Computed values

[DFT-PBEsol] diffusion of the interstitial N along the coincidence interface of RuAl(110) with Ta-terminated WC-type TaN(0001), coincidence-site match of 6:10 surface cells, θ = 24.7°, TaN strain 1.6%, -0.5% (remark: the same calculation in r2SCAN missed its lab check; an idealized interface): barrier height for diffusive migration along [001] = 1.77 eV, barrier height for diffusive migration along [1-10] = 1.77 eV, migration barrier along the easiest direction, referenced to bulk = -0.03 eV, migration barrier in the easiest direction minus the bulk's, plus the segregation energy = -1.66 eV
[r2SCAN-D4/SMD//B3LYP-D4] rupture of the Si–Br bond of the post-halogen-etch silicon model cluster Si(SiH3)3–Br by HF(aq), 6 extra explicit H2O, [etchant] = 1 M, associative pathway (remark: this method missed its lab check): ΔG(separated reactants → intermediate adduct) at 25 °C = -0.4 kJ mol⁻¹, relative Gibbs energy of the post-reaction complex (25 °C, separated reactants as zero) = -17.3 kJ mol⁻¹
[r2SCAN+rVV10] low-cristobalite SiO2(101) carrying 4.9 single (Q³) SiOH groups per 100 Å², reaction O-H* + Al(NMe2)3 → O-Al(NMe2)2* + HNMe2 (first ligand exchange), 1.63 nm² supercell (remark: this method missed its lab check on barriers; no saddle was found; the barrier from the intact adsorbed state is unknown): activation energy measured from the first image of the path = 0.00 eV
[HSE06 on r2SCAN geometries] amorphous In-Ga-Zn oxide (In:Ga:Zn = 2:1:2), Ga atom (bonded to 5 O at 1.82 to 2.22 Å), defect-free, quenched sample 6 (remark: such values missed their lab check; a learned potential made the glass): ⁷¹Ga quadrupolar coupling constant C_Q = 36.0 MHz
[rev-vdW-DF2//r2SCAN+rVV10] OH-covered amorphous InGaZnO4 (6.9 nm⁻²), etch step *Zn + *OH + HF(g) + NH3(g) → *Zn-F + H2O(g) + NH3(g) (HF turning OH into H2O, with NH3 as the proton's relay, with its F going to Zn), 1.16 nm² surface cell (remark: not checked against measurements; a better way to the gas may need less; one patch of a glass that a learned potential made; the product is barely a minimum; the surface is metastable, as it has a lower form): energy required to desorb both product molecules into the gas phase = 1.89 eV
[DFT-r2SCAN] cubic Cu [#225], substitutional Mn-Cl pair (both on Cu sites), separated by 4.99 Å in a supercell with 108 lattice sites, nominal site-to-site distance 5.05 Å, 1 host atom adjacent to both: shortest chlorine-copper distance = 2.49 Å, off-center displacement of Cl = 0.08 Å
[DFT-r2SCAN] amorphous Ga-Zn oxide (Ga:Zn = 1:1), O atom (bonded to 1 Ga and 3 Zn; 3.16 Å from the defect) at interstitial H (charge +1; as a hydroxyl; nearest metals Zn at 2.5 Å, Ga at 2.5 Å, Ga at 2.5 Å, Ga at 2.6 Å and Zn at 2.8 Å) (remark: such values missed their lab check; a learned potential made the glass; includes a lasting rearrangement of the glass; the sign means little, as η is near 1): NQCC C_Q for ¹⁷O = -3.34 MHz, η_Q = 0.90
[DFT-r2SCAN] non-crystalline In-Ga oxide of metal composition In:Ga = 1:1, O atom (bonded to 3 In and 1 Ga; 3.75 Å from the defect) at an O vacancy with one H 3.4 Å away (charge -1; as H on metal; the missing O was bonded to 3 In and 1 Ga; the metals nearest to the vacant site are In at 1.5 Å, In at 2.0 Å, Ga at 2.2 Å, In at 3.3 Å and Ga at 3.6 Å) (remark: such values missed their lab check; a learned potential made the glass; metals trap two of the electrons, and in HSE06 such forms are almost never as stable as charge +1; the sign means little, as η is near 1): NQCC C_Q for ¹⁷O = 1.62 MHz, η_Q = 0.94
[r2SCAN (VASP)] hexagonal SiC [#186], interstitial sodium atom at a (0001) triple Shockley fault (3SSF) with (5,3) stacking, 4H polytype, Zhdanov symbol read towards the Si-terminated face, charge state q = +1 (remark: not checked against measurements; uncertain by about 0.01 eV from the potential step across the fault): fault segregation energy, minimum-energy site near the middle of the polar fault, negative for attraction, relative to the guest's lower-energy side = 0.190 eV
[RPBE//rev-vdW-DF2] reaction MoCp2Cl2* → Mo(cyclo[CCHCHCHCH])CpCl2* + H* on Mo(110) precovered with 5.7 CH3 per nm², surface cell area 1.75 nm² (remark: an adsorbed state may be short-lived; the reactant is unbound in this method, so this means little): activation barrier relative to the adsorbed reactant = 0.28 eV
[DFT-PBEsol] hexagonal Ru [#194], atomic boron adsorbed on the (0001) surface, unreconstructed, with the B step (close-packed, with a triangular microfacet), on the vicinal (01-19) surface with terraces 10.5 Å wide on average, between A and B steps in turn, one B per 8.1 Å of step, with B in the terrace's middle, in an hcp hollow, bonded to 3 Ru of the terrace (remark: converged only to about 0.04 eV): work function change relative to the clean surface = 0.06 eV
[rev-vdW-DF2//r2SCAN+rVV10] AlN(10-10), outermost Al atoms each bonded to one OH, outermost N atoms each bonded to one H, reaction O-H* + Ti(NMe2)4 → O-Ti(NMe2)3* + HNMe2 (first ligand exchange), 0.93 nm² surface cell (remark: r2SCAN+rVV10 missed its lab check on barriers; a lower path may exist): activation barrier relative to the adsorbed state = 0.09 eV, saddle-point energy relative to the separated reactants = -0.73 eV, ΔE‡_overall, largest rise from any state to a subsequent one, desorption step included = 0.09 eV
[DFT-r2SCAN] m-HfO2, silicon in an interstitial position (Si(i)): Si–O nearest-neighbour bond length for charge -2 = 1.85 Å
[r2SCAN with half a core hole] amorphous In-Ga oxide (In:Ga = 1:2), O atom (of a hydroxyl; neighbours Ga at 1.85 Å (which has 4 O), In at 2.35 Å (6 O), In at 2.49 Å (6 O); H at 1.013 Å; 1.01 Å from the defect) at interstitial H (charge +1; as a hydroxyl; nearest metals Ga at 2.4 Å, In at 2.8 Å, Ga at 2.8 Å, In at 3.0 Å and Ga at 3.1 Å), 1 eV broadening, energy scale calibrated to ZnO's measured peak (remark: such values missed their lab check; a learned potential made the glass): O K-edge onset energy (σ = 0.25 Mb) = 533.38 eV, center of mass of the O K-edge XAS spectrum between 528 and 548 eV = 540.17 eV, energy of the 1st of 3 peaks in the oxygen K-edge X-ray absorption spectrum = 535.6 eV, O K-edge NEXAFS peak energy (2nd peak out of 3) = 537.9 eV, position of the 3rd of 3 oxygen K-edge X-ray absorption peaks = 540.9 eV
[r2SCAN+rVV10] β-Si3N4(0001) surface terminated with 6.0 NH2 and 6.0 NH per nm², band of the Si-N stretch of NH2 bonded to Si (mixed with the motion of the slab's own bonds; 2 modes per cell) at the reacting site after the step N-H* + RuCp2 → N-Ru(C5H5)* + CpH, cell area 1.5 nm² (remark: not checked against measurements; the product may have lower forms): surface-normal component of the infrared intensity per cell = 8.6 km/mol
[HSE06 on r2SCAN+rVV10 geometries] GaN in the flat-layer P6_3/mmc-type hexagonal structure (planarity imposed), with Mg on 8.33% and Ge on 8.33% of cation sites, fully relaxed, single Ga40Mg4Ge4N48 SQS (remark: this method missed its lab check): computed band gap E_g (counting any defect levels) = 2.48 eV
[LAK on r2SCAN geometries] amorphous In-Ga-Zn oxide (In:Ga:Zn = 3:1:2), Zn atom (bonded to 4 O; to 5 O without the defect; 2.07 Å from the defect) at an O vacancy holding one H (charge -1; as H on metal; the missing O was bonded to 1 In and 3 Zn; nearest metals Zn at 1.7 Å, Zn at 1.9 Å, In at 2.0 Å, Zn at 2.1 Å and Zn at 3.3 Å) (remark: such values missed their lab check; a learned potential made the glass; it may ionize in a larger cell; metals trap two of the electrons, and in HSE06 such forms are almost never as stable as charge +1): C_Q(⁶⁷Zn) = -15.9 MHz
[PBEsol on r2SCAN geometries] trigonal Ta2C (tantalum carbide) [#164], vacancy-mediated migration of rhodium, on the Ta sublattice, in a pair with one Ta vacancy (remark: not checked against measurements): solute–vacancy binding energy (positive = attractive) = 0.56 eV
[r2SCAN+rVV10] single Au adatom on 1.5% biaxially tensile-strained Pt(111) (remark: this method missed its lab check on metal adatoms; the slab's magnetism may be an artefact): E_ads (vs. isolated atom, negative = bound) = -3.451 eV
[DFT-HSE06] zinc blende GaP [#216], tellurium-hydrogen pair (Te(P)–H(i)), lowest formation energy configuration for each q (remark: not checked against measurements): ΔE_f (q = 0) at a hydrostatic volume change ΔV/V_0 = -1.5% = 148 meV, ΔE_f (q = 0) at a hydrostatic volume change ΔV/V_0 = +1.5% = -144 meV, change in defect formation energy at -2% biaxial strain in the (001) plane for charge state 0 = 228 meV, change in defect formation energy at +2% biaxial strain in the (001) plane for charge state 0 = -217 meV, strain-induced shift in formation energy for charge state q = 0, uniaxial stress along [110], ε = -1% = 53 meV, strain-induced shift in formation energy for charge state q = 0, uniaxial stress along [110], ε = +1% = -56 meV
[ωB97M-V//ωB97X-D3(BJ)] SiBr4 + BCl3 → SiBr3Cl + BBrCl2 (gas-phase ligand exchange) (remark: not checked against measurements): H(products) − H(reactants) at 298 K = 5.9 kJ mol⁻¹, reaction Gibbs energy Δ_rG at 100 °C and 1 bar = -2.6 kJ mol⁻¹, reaction Gibbs energy Δ_rG at 200 °C and 1 bar = -5.1 kJ mol⁻¹, reaction Gibbs energy Δ_rG at 300 °C and 1 bar = -7.6 kJ mol⁻¹, reaction Gibbs energy Δ_rG at 400 °C and 1 bar = -10.2 kJ mol⁻¹
[r2SCAN with HSE06 band edges] ferroelectric LiTaO3, palladium in an interstitial position (Pd(i)), under the most favourable growth conditions for the dopant, Δμ_Pd = 0 eV relative to the elemental phase (remark: a lower state may be missing; an unsure finite-size correction; the guest may have taken a host atom's site; not checked against measurements): defect formation energy at the valence band maximum (q = +4) = -7.82 eV
[ωB97M-V/SMD//B3LYP-D4 with 12 explicit outer waters] [Hf(C4H6NO4)(OH)3(H2O)2] species in an aqueous medium, octahedral, singlet, ligand bound by 1 carboxyl O, protonated at amine N; ligand, in any protonation state: L-aspartate: total charge on the outer waters from IAO population analysis = -0.15 e
[DFT-r2SCAN] trigonal Pt-Al compound Pt2Al3 [#164], freestanding 0.42-nm-thick (01-12)-oriented thin film, conduction along [01-1-1] at 300 K, 6 atomic planes thick (remark: not checked against measurements): ballistic conductance normalised to width = 2.63 G₀/nm, conductance per unit cross-section in the ballistic limit = 0.482 ×10¹⁵ S/m², ballistic conductance per unit area normalised by its bulk value = 1.09, conductivity normalised by its bulk value at the same constant τ = 0.602
[DFT-PBEsol] 8-formula-unit perovskite BaZrO3 cell containing 1 La and 1 Na in place of Ba atoms, stress-free P-4m2 cell, most stable atomic arrangement found (remark: not checked against measurements): lowest Γ-point optical phonon frequency (40-atom cell, no LO-TO splitting) = 49 cm-1, highest Γ-point optical phonon frequency (40-atom cell, without LO-TO splitting) = 782 cm-1
[RPBE on r2SCAN+rVV10 geometries] one calcium atom on an unsupported 1H-WSe2 monolayer with two neighbouring selenium vacancies on the upper side (remark: not checked against measurements; assumes that the spin changes freely): out-of-plane diffusion barrier across the sheet from the top side, from the landing site = 5.14 eV, out-of-plane diffusion barrier across the sheet from the bottom side, from the landing site = 3.88 eV
[ωB97M-V//r2SCAN+rVV10] GaF3(01-12) (5-fold-coordinated site), reaction Ga* + N2H4(g) → Ga(N2H4)* at a top Ga atom (originally bonded to 5 F), 2.01 nm² surface cell (remark: not checked against measurements): ligand-uptake reaction energy = -2.51 eV
[r2SCAN+rVV10//rev-vdW-DF2] reaction Al(C2H5)Br* → AlBr* + C2H5* on Al-terminated D0₂₃-ZrAl3(110) (remark: the same calculation in rev-vdW-DF2 missed its lab check): activation barrier relative to the adsorbed reactant = 0.40 eV
[PBEsol on HSE06 geometries] rutile TiO2 [#136], iridium incorporated on the titanium sublattice (Ir(Ti)), charge +1, spin 1, about D2h symmetry, nucleus: Ir with 6 O at 1.91 to 1.97 Å, part of the defect and with the most spin (remark: transition-metal guests' couplings missed their lab check; the orbital term is left out, and may be large; the isotropic part lacks core polarization): anisotropic ¹⁹³Ir hyperfine constant b (A∥ = a + 2b) = 8.90 MHz
[rev-vdW-DF2] Si(001)-(2×1):H surface (termination intact outside the sites involved), band of the umbrella of CH3 bonded to Si (one mode per cell) at the reacting site after the step SiH3CH3(g) → SiH3* + CH3* (at the two atoms of one dimer (bare Si and bare Ge)), cell area 2.4 nm² (remark: not checked against measurements; the product may have lower forms): surface-normal component of the infrared intensity per cell = 5.5 km/mol
[ωB97M-V/C-PCM//B3LYP-D4] Sn silicate Si-O scission by F⁻(aq) (cluster model SiF3-OSn(OH)3), 3 extra explicit H2O, [etchant] = 1 M, associative pathway (remark: this method missed its lab check; includes the metal's uptake of water; the metal may hold too few waters; forms with a further bridge, which can be much lower, were left out): Gibbs free energy of association of the separated reactants into the reactant complex at 25 °C = -62.8 kJ mol⁻¹, Gibbs energy of activation Δ‡G for TS1 measured from the isolated reactants (formation of the Si-F bond, 25 °C) = -50.3 kJ mol⁻¹, ΔG for forming the first intermediate, an adduct, from the separate reactants at 25 °C = -72.8 kJ mol⁻¹, relative Gibbs energy of TS2 (2 H transfers, 25 °C, separated reactants = 0) = -42.0 kJ mol⁻¹, relative free energy at 25 °C of the adduct formed as the second intermediate, with the sum of the isolated reactants set to zero = -67.5 kJ mol⁻¹, TS3 free energy referenced to the free reactants (Si-O bond making, 25 °C) = -50.4 kJ mol⁻¹
[RPBE ΔSCF on r2SCAN+rVV10 geometries] clean, distorted cubic TaN(100) surface, O atom (bonded to C, and to Ta of the surface) of intact adsorbed EtCOOH, adsorbed at an areal density of 0.65/nm² (remark: its lab check passed, but had no case like this; the thin slab distorts; the surface is metastable, as it has a lower form; the slab is probably too thin, so it may be 0.4 eV off; at best metastable, as a reacted form is lower): O 1s binding energy (referenced to the Fermi level, calibrated to one measured line) = 531.77 eV